Task: estimate the HSE06 result for C₄H₄N₄O₂Zn in P2₁/c.
Answer: calculated Eg 6.61 eV

Q: What does r2SCAN give for Fe₂TaSc in Fm-3m?
A: The absolute value of the spin moment μS at the Fe site (SOC included) is 1.08 Bohr magnetons.

Task: estimate the r2SCAN result for AlIrRuSc in F-43m.
Answer: B0 196 GPa

Task: estimate the r2SCAN result for SnRh₂As in Pmn2₁.
Answer: interband ε2 at 0.5 eV 8.4, interband ε2 at 0.75 eV 15, interband ε2 at 1 eV 22, interband ε2 at 1.25 eV 22, interband ε2 at 1.5 eV 21 and interband ε2 at 2 eV 20